polar orthorhombic HfO2 (Pca21), Ti_Hf, charge +1, spin 1/2, about C1 symmetry, nucleus: Ti with 7 O at 1.89 to 2.26 Å, part of the defect, 2.14 Å from the atom with the most spin by PBEsol on HSE06 geometries (remark: transition-metal guests' couplings missed their lab check; a lower, rearranged state exists; the electron may be partly the host's own; the orbital term is left out, and may be large) => dipolar hyperfine constant T for ⁴⁷Ti (A∥ = a_iso + 2T) -0.09 MHz
HfZrO4 (Pc), Ti_Hf–La_Hf center, polar orthorhombic phase, Hf and Zr in alternate (001) planes, charge 0, spin 1/2, about C1 symmetry, nucleus: Ti with 7 O at 1.86 to 2.40 Å, part of the defect, 2.16 Å from the atom with the most spin by PBEsol on HSE06 geometries (remark: transition-metal guests' couplings missed their lab check; a lower, rearranged state exists; the orbital term is left out, and may be large) => dipolar hyperfine constant T for ⁴⁷Ti (A∥ = a_iso + 2T) 0.04 MHz